Computed values

| compound | case | functional | remark | result |
|---|---|---|---|---|
| Pt(111) with 5.6 Cl/nm² on the terrace | etch step *PtCl3 + *Cl → PtCl4(g) (the Pt is an adatom, and takes Cl from the terrace), in-plane supercell area: 1.07 nm2 | r2SCAN+rVV10 | its electronic state is in doubt | net Bader charge on the reacting Cl atom at the saddle point -0.33 e |
| Nb(110) with 0.8 Cl per nm² on its terrace | etch step *NbCl3 + *Cl → NbCl4(g) (the Nb is an adatom, and takes Cl from the terrace), 1.23 nm² cell | r2SCAN+rVV10 | - | net Bader charge on the reacting Cl atom at the saddle point -0.75 e |
| bare Mo(110) surface | reaction MoO2Cl2 → MoO2Cl* + Cl* at a full inhibitor layer of trichloro(propyl)silane (bound by Si(nPr)Cl3 → SiC3H7* + 3 Cl*; 2.0 per nm²), 1.54 nm² periodic slab model | r2SCAN+rVV10 | the inhibitors move aside, over an unknown barrier | Bader partial charge on the reacting Cl atom in the transition-state structure -0.61 e |
| Ru(0001) with 1.0 Cl/nm² on the terrace | etch step *RuCl2 + *Cl → RuCl3(g) (the Ru is an adatom, and takes Cl from the terrace), in-plane supercell area: 1.01 nm2 | r2SCAN+rVV10 | the saddle covers only part of the step; the saddle may be that of another motion | net Bader charge on the reacting Cl atom at the saddle point -0.49 e |
| clean (100) surface of TiN | reaction TiCl4 → TiCl3* + Cl* at a full inhibitor layer of acetylacetone (enol) (bound by Hacac → C5H7O2* + ½ H2; 3.4 per nm²), 1.78 nm² periodic slab model | r2SCAN+rVV10 | - | Bader partial charge on the reacting Cl atom in the transition-state structure -0.69 e |
| Co(0001) with 1.2 Cl/nm² on the terrace | etch step *CoCl2 + *Cl → CoCl3(g) (the Co is an adatom, and takes Cl from the terrace), in-plane supercell area: 0.84 nm2 | r2SCAN+rVV10 | the saddle may be that of another motion | net Bader charge on the reacting Cl atom at the saddle point -0.57 e |
| Ag(111) with 0.9 Cl/nm² on the terrace | etch step *AgCl + *Cl → AgCl2(g) (the Ag is an adatom, and takes Cl from the terrace), in-plane supercell area: 1.15 nm2 | r2SCAN+rVV10 | the saddle may be that of another motion | net Bader charge on the reacting Cl atom at the saddle point -0.57 e |
| W(110) with 5.3 Cl/nm² on the terrace | etch step *WCl3 + *Cl → WCl4(g) (the W is an adatom, and takes Cl from the terrace), in-plane supercell area: 1.13 nm2 | r2SCAN+rVV10 | - | net Bader charge on the reacting Cl atom at the saddle point -0.61 e |
| Rh(111) with 4.0 Cl/nm² on the terrace | etch step *RhCl + *Cl → RhCl2(g) (the Rh is an adatom, and takes Cl from the terrace), in-plane supercell area: 0.99 nm2 | r2SCAN+rVV10 | r2SCAN+rVV10's magnetism here may be an artefact | net Bader charge on the reacting Cl atom at the saddle point -0.45 e |
| RuAl(110) with a terrace Cl coverage of 1.0 nm⁻² | etch step *AlCl + *Cl → AlCl2(g) (the Al is an adatom, and takes Cl from the terrace), in-plane supercell area: 1.00 nm2 | r2SCAN+rVV10 | r2SCAN+rVV10's magnetism here may be an artefact | net Bader charge on the reacting Cl atom at the saddle point -0.78 e |